Calculated properties

GW (G₀W₀@r2SCAN) run on TiNb3O6 (R-3) finished: calculated minimum direct band gap = 1.39 eV, QP weight at the VBM = 0.72, quasiparticle weight at the conduction band minimum = 0.70, calculated energy gap including spin-orbit interaction = 1.25 eV, calculated smallest same-k valence-to-conduction gap with SOC = 1.39 eV
r²SCAN run on CaLaAg2 (P4/mmm) finished: lightness (L*) = 77, CIE 1976 a* coordinate = 3, colour coordinate b* = 8, chroma in the CIE L*a*b* colour space = 8
r2SCAN+rVV10 run on Ba3Au4Sb4 (Immm) finished: lightness (L*) = 70, CIE 1976 a* coordinate = 0.00, colour coordinate b* = 2, chroma in the CIE L*a*b* colour space = 2
r2SCAN+rVV10 run on C12H10Br2 (C2/c) finished: closest C–H contact distance = 1.08 Å, d_NN(C–C) = 1.37 Å, closest C–Br contact distance = 1.91 Å
r²SCAN run on Rb4CaF5 (I4/m) finished: closest Ca–F contact distance = 2.21 Å, closest Rb–F contact distance = 2.82 Å
r²SCAN run on Yb2O2Se (P-3m1) finished: bare Drude plasma energy = 1.70 eV, smallest principal value of unscreened ħω_p = 0.87 eV, energy of the lowest plasmon mode = 1.34 eV, width of the transparency window above the plasmon = 0.00 eV, solar absorptivity of the opaque material = 81 %, T_vis of a 10 nm film = 87 %
r²SCAN run on YPt4Ga2 (P4_2/mnm) finished: gallium 4p occupation number per atom = 2.3, occupied Ga 4p band center relative to the Fermi level = -4.16 eV
r²SCAN run on CaMgAgIn (F-43m) finished: ΔE_f = -0.31 eV/atom
r2SCAN+rVV10 run on La4N2Se3 (C2/m) finished: selenium 4p occupation number per atom = 4.6, occupied Se 4p band centre relative to the VBM = -1.83 eV
r2SCAN + spin-orbit coupling run on C18H17ClN2O2 (P-1) finished: spin-splitting energy ΔE (VB) = 0.00 meV, VB spin-splitting coefficient α = 0.00 eV Å, conduction band spin-splitting energy = 0.00 meV, linear spin-splitting coefficient of the conduction band = 0.00 eV Å
r²SCAN run on Er3Pd20P6 (Fm-3m) finished: electric field gradient V_zz at P = 0.66 ×10²¹ V/m², EFG asymmetry parameter η at the P site = 0.00
r2SCAN+U run on delafossite AgFeO2 (R-3m) finished: electron effective mass m* = 1.30 m_e
r²SCAN run on Rb2AuH3 (C2/c) finished: second-order elastic constant C11 = 22.5 GPa, second-order elastic constant C12 = 8.6 GPa, second-order elastic constant C13 = 11.0 GPa, second-order elastic constant C22 = 14.0 GPa, second-order elastic constant C23 = 8.6 GPa, second-order elastic constant C33 = 21.9 GPa
r²SCAN run on BaIr2GaSi (P4/nmm) finished: lightness (L*) = 76, CIE 1976 a* coordinate = 2, colour coordinate b* = 0.00, chroma in the CIE L*a*b* colour space = 2
r2SCAN+rVV10 run on La6P3OS2 (C2/m) finished: real permittivity ε′ at 633 nm = 4.5, dielectric loss factor ε″ at 633 nm wavelength = 1.0
r²SCAN run on Hf2Zr3Ni2 (C2/m) finished: Ni quadrupolar coupling magnitude = 22.6 MHz, frequency of the uppermost Ni NQR line = 11.7 MHz